First-principles data

1. initially bare amorphous HfO2, after adsorbing 10.0 HF per nm², 1.20 nm² cell: RPBE//r²SCAN+rVV10 (remark: a rebuilt layer, which a real surface needn't reach; one patch of a glass that a learned potential made) change in vacuum level on surface modification, aligned to the potential in the slab interior 0.11 eV
2. H-terminated Si(110) (one H per top Si atom) with 4.8 H per nm² replaced by Br, cell area 1.25 nm²: r²SCAN+rVV10 (remark: this method missed its lab check on level shifts) change in vacuum level on surface modification, aligned to the potential in the slab interior 0.72 eV